DFT results

compound  space group  case  method  remark  result
VSn₂PtSe₈  P3m1  +0.8% [0001] uniaxial strain  PBEsol+DMFT  -  largest lasting moment of a d shell in the paramagnet 1.623 μB; largest instantaneous moment of a d shell 2.238 μB; mass enhancement of the quasiparticles 2.712
Fe₄Ni₂InGa  P-4m2  -  PBEsol+DMFT  -  largest lasting moment of a d shell in the paramagnet 2.519 μB; largest instantaneous moment of a d shell 2.735 μB
Sc₂CoIn₈  P4/mmm  -  PBEsol+DMFT  -  largest lasting moment of a d shell in the paramagnet 0.134 μB; largest instantaneous moment of a d shell 1.372 μB; mass enhancement of the quasiparticles 1.108
Sc₅CoGa₄  P4/mmm  -2% equibiaxial strain in (001)  PBEsol+DMFT  -  largest lasting moment of a d shell in the paramagnet 0.472 μB; largest instantaneous moment of a d shell 1.491 μB; mass enhancement of the quasiparticles 1.312
NiAuCu3In  P3m1  -  PBEsol+DMFT  -  largest lasting moment of a d shell in the paramagnet 0.147 μB; largest instantaneous moment of a d shell 0.968 μB; mass enhancement of the quasiparticles 1.359
CsNaMnH₆  F-43m  -  PBEsol+DMFT  -  largest lasting moment of a d shell in the paramagnet 3.260 μB; largest instantaneous moment of a d shell 3.419 μB
Co₃Mn₂Ru₂Ni  P-4m2  -  PBEsol+DMFT  -  largest lasting moment of a d shell in the paramagnet 2.066 μB; largest instantaneous moment of a d shell 2.761 μB
Li₂Ti₃TaO₈  P4₃32  -  PBEsol+DMFT  -  largest lasting moment of a d shell in the paramagnet 0.368 μB; largest instantaneous moment of a d shell 1.321 μB; mass enhancement of the quasiparticles 1.563
Mg₃ZnV₂O₈  R-3m  -2.4% [0001] uniaxial strain  PBEsol+DMFT  -  largest lasting moment of a d shell in the paramagnet 0.974 μB; largest instantaneous moment of a d shell 1.534 μB
RbMgCrBr₆  P312  -  PBEsol+DMFT  -  largest lasting moment of a d shell in the paramagnet 3.162 μB; largest instantaneous moment of a d shell 3.330 μB
FeNi2B  Pnma  +0.5% biaxial strain in the (001) plane  PBEsol+DMFT  -  largest lasting moment of a d shell in the paramagnet 1.809 μB; largest instantaneous moment of a d shell 2.333 μB
Ir₂Ni  Fmmm  -  PBEsol+DMFT  -  largest lasting moment of a d shell in the paramagnet 0.123 μB; largest instantaneous moment of a d shell 1.058 μB; mass enhancement of the quasiparticles 1.183
Mn₂GeBr₆  C2/m  -  PBEsol+DMFT  -  largest lasting moment of a d shell in the paramagnet 4.870 μB; largest instantaneous moment of a d shell 4.883 μB
HfMoNb  P3m1  -  PBEsol+DMFT  -  largest lasting moment of a d shell in the paramagnet 0.094 μB; largest instantaneous moment of a d shell 1.751 μB; mass enhancement of the quasiparticles 1.072
CoPtNi₂  P4/mmm  -  PBEsol+DMFT  -  largest lasting moment of a d shell in the paramagnet 1.369 μB; largest instantaneous moment of a d shell 1.804 μB; mass enhancement of the quasiparticles 2.645
NiAu₂In₂  P-3m1  -  PBEsol+DMFT  -  largest lasting moment of a d shell in the paramagnet 0.487 μB; largest instantaneous moment of a d shell 1.010 μB; mass enhancement of the quasiparticles 2.176
SbNiO3  Pnma  -  PBEsol+DMFT  not the ground state  largest lasting moment of a d shell in the paramagnet 1.845 μB; largest instantaneous moment of a d shell 1.892 μB
Ni₂Ag₂In₅Bi  P3m1  +1.5% equibiaxial strain in (0001)  PBEsol+DMFT  -  largest lasting moment of a d shell in the paramagnet 0.075 μB; largest instantaneous moment of a d shell 0.965 μB; mass enhancement of the quasiparticles 1.154
Sr₂CoB₂O₆  C2/m  +3% equibiaxial strain in (001)  PBEsol+DMFT  -  largest lasting moment of a d shell in the paramagnet 2.888 μB; largest instantaneous moment of a d shell 2.908 μB
CrWPt₆  P-6m2  -  PBEsol+DMFT  -  largest lasting moment of a d shell in the paramagnet 3.763 μB; largest instantaneous moment of a d shell 3.957 μB
C₂CuN₂Se₂  C2/m  at 0.5 GPa  PBEsol+DMFT  -  largest lasting moment of a d shell in the paramagnet 0.048 μB; largest instantaneous moment of a d shell 0.419 μB; mass enhancement of the quasiparticles 1.019
Pd₂FeCo  Imm2  -  PBEsol+DMFT  -  largest lasting moment of a d shell in the paramagnet 2.746 μB; largest instantaneous moment of a d shell 2.903 μB
TaRuAgO6  P312  -  PBEsol+DMFT  -  largest lasting moment of a d shell in the paramagnet 1.514 μB; largest instantaneous moment of a d shell 2.142 μB
TiTaSTe₃  P3m1  in the unit cell of ZrTaSTe₃  PBEsol+DMFT  -  largest lasting moment of a d shell in the paramagnet 0.129 μB; largest instantaneous moment of a d shell 1.537 μB; mass enhancement of the quasiparticles 1.054
KLuFeCl₆  P312  -  PBEsol+DMFT  -  largest lasting moment of a d shell in the paramagnet 3.877 μB; largest instantaneous moment of a d shell 3.894 μB
V₅Ru₄Pt  P4/mmm  -  PBEsol+DMFT  -  largest lasting moment of a d shell in the paramagnet 0.774 μB; largest instantaneous moment of a d shell 2.018 μB; mass enhancement of the quasiparticles 1.500
BaCoO₂  Cmme  ε_biax = +1.5% in the (010) plane, all other strains zero  PBEsol+DMFT  -  largest lasting moment of a d shell in the paramagnet 2.870 μB; largest instantaneous moment of a d shell 2.897 μB
cubic perovskite TlNiF3  Pm-3m  +2% biaxial strain in the (110) plane, other dimensions held  PBEsol+DMFT  -  largest lasting moment of a d shell in the paramagnet 1.942 μB; largest instantaneous moment of a d shell 1.957 μB
Hf₂PdNi₃Al₂  P3m1  -  PBEsol+DMFT  -  largest lasting moment of a d shell in the paramagnet 0.045 μB; largest instantaneous moment of a d shell 1.019 μB; mass enhancement of the quasiparticles 1.078
FeCo3Ni4  Immm  on the lattice of FePt3Ni4  PBEsol+DMFT  -  largest lasting moment of a d shell in the paramagnet 2.696 μB; largest instantaneous moment of a d shell 2.874 μB
V5S4  I4/m  -1.2% biaxial strain in the (100) plane  PBEsol+DMFT  -  largest lasting moment of a d shell in the paramagnet 0.237 μB; largest instantaneous moment of a d shell 1.849 μB; mass enhancement of the quasiparticles 1.302
Co₅Al₄Ge  P4/mmm  -  PBEsol+DMFT  -  largest lasting moment of a d shell in the paramagnet 0.293 μB; largest instantaneous moment of a d shell 1.341 μB; mass enhancement of the quasiparticles 1.482